Calculated properties

HfSi5N8 (space group No. 82); DFT-LDA; effective mass of electrons 0.85 mₑ